1. Ag2ZnAl2S5 in Cm: DFT (PBEsol) volume 20.4 Å³/atom
2. KHBr2 in I4/mcm: MACE-MPA-0 (machine-learned potential) lowest optical phonon at the zone centre (negative if imaginary) 31.77 cm⁻¹
3. TeSe3O in P1: hybrid DFT (HSE06) theoretical smallest direct gap 1.975 eV
4. InZr4TiN4 in Cm: DFT (r2SCAN) volume 14.3 Å³/atom